Computed values

Formula  Space group  Theory  Remark  ΔH_f [eV atom⁻¹]
Cs2InGaSe4  I-42m  LDA  -  -0.92
BaPbHf2O6  P4/mmm, no. 123  PBE  doubtful: it includes the strain energy of another functional's geometry  -2.87